1. fluorinated (-111) surface of monoclinic HfO2 with 18.3 F atoms per nm², surface Hf atom (bonded to 3 O and 4 F, and to I of the adsorbate; 2.3 Å below the adsorbate-free surface's top heavy atom) beside intact adsorbed HfI4, surface coverage 0.76 nm⁻²: r2SCAN ΔSCF on r2SCAN+rVV10 geometries (remark: its lab check passed, but had no case like this; the surface is metastable, as it has a lower form; at best metastable, as a reacted form is lower; a bond of the surface opens; less sure, as electrons probably drifted into a level that the hole pulls down; less sure for a transition metal in a compound) Hf 4f7/2 relative binding energy (substrate line set to zero) 0.63 eV, relaxation contribution to the Hf 4f7/2 chemical shift with respect to the substrate peak -0.26 eV